Calculated properties

Calculations on the recoil ejection of RuO from the surface of initially clean Ru(10-10) with 13.1 O atoms added per nm² (RuO kicked as a unit along the outward surface normal, shared ligands included, bound by 8 Ru-Ru, 2 Ru-O and 2 O-Ru bonds, Ru 1.59 Å below the topmost atom, 0.92 nm² supercell, T = 0 K) with r2SCAN molecular dynamics (remark: this method missed its lab check on differences between elements' cohesive energies; it probably has to squeeze past another atom; the threshold for a recoil of one of its atoms alone could be quite different) yield a recoil ejection threshold of 10.5 eV and a threshold recoil energy normalized to the frozen-atom removal energy of 1.14. With r2SCAN molecular dynamics, we obtain for the recoil ejection of NH from the surface of initially bare β-Si3N4(10-10), then modified (added HF: 0.8 per nm²) (NH launched as a whole along the outward normal, its N having 2 bonds to surface Si and lying 2.06 Å below the outermost atom, 1.32 nm² surface cell, T = 0 K) (remark: not checked against measurements; the threshold for a recoil of one of its atoms alone could be quite different) a recoil ejection threshold of 8.98 eV and a threshold recoil energy normalized to the frozen-atom removal energy of 1.28.